Formula  Symmetry  Case  Method  Ionisation energy [eV]
ordered Hf0.25Zr0.75S2  R-3m  two-dimensional (2D) nanosheet, 3 layers thick  HSE06+D3  7.04
Ba2Si(001) slab  Pnma  14.9 Å thick  r2SCAN meta-GGA  2.02
HgZnSSe  P2221  (110) surface, 8.1 Å film  r2SCAN meta-GGA  5.91
Sc2Se3  -  two-dimensional (2D) nanosheet  HISS  7.43